Within PBEsol on HSE06 geometries, a Be_Hf center in monoclinic hafnium dioxide (spin-1/2 center with charge -1 and roughly C1 symmetry) (remark: this charge is never the stable one) is found to have a total spin population on the Be atoms of 0.00 electrons, a total spin population on the Hf atoms of -0.02 electrons and a total spin population on the O atoms of 1.02 electrons.
Within DD-PBE0 on HSE06 geometries, Be on C's site next to O on C's site in C (Fd-3m) (charge -1, spin 1/2, about Cs symmetry) is found to have a total spin population on the Be atoms of 0.00 electrons, a total spin population on the C atoms of 0.90 electrons and a total spin population on the O atoms of 0.10 electrons.
Within DD-PBE0 on HSE06 geometries, Be on Ga's site next to a vacancy of N in wurtzite GaN (P63mc) (charge +1, spin 1/2, about C3v symmetry) (remark: this charge is never the stable one) is found to have a total spin population on the Be atoms of 0.03 electrons, a total spin population on the Ga atoms of 0.63 electrons and a total spin population on the N atoms of 0.34 electrons.
The (Ca_Ga–Be_Ga) defect complex in beta-gallia (q = -1, S = 1/2, 4-fold and 6-fold coordinated Ga sites with mean O–Ga distances of 1.84 and 2.00 Å, approximate C1 symmetry) was studied in r2SCAN on HSE06 geometries, where its total spin population on the Be atoms equals -0.01 electrons, its total spin population on the Ca atoms equals 0.00 electrons, its total spin population on the Ga atoms equals -0.01 electrons and its total spin population on the O atoms equals 1.02 electrons.